| formula | system | functional | greatest distance of the primary recoil atom from its original site for an initial kinetic energy of 18.8 eV [Å] | greatest distance of the primary recoil atom from its original site for an initial kinetic energy of 22.6 eV [Å] |
|---|---|---|---|---|
| Si3N4 | recoiling Si atom, β-Si3N4 structure, bonded to 4 N, 182-atom cell at 0 K, kicked about 3° off the line of one of its bonds, away from that neighbour, 68° from pointing at a bonded neighbour, 87° from the c axis, on a line that passes 1.4 Å from the N atom 4.8 Å ahead | r2SCAN molecular dynamics | 2.87 | 3.55 |